r2SCAN+rVV10 predicts that O-doped Mo(110)/bilayer graphene coincidence interface (most stable interstitial site, one solute atom per 1.12 nm², matched at 16:22 surface cells, rotated by 6.2°, graphene strained by -0.1% and -2.6%) (remark: not checked against measurements; an idealized interface, with no sites tried inside the graphene) has an energy of the segregated solute minus that of the solute on an interstitial site in bulk Mo of -3.14 eV.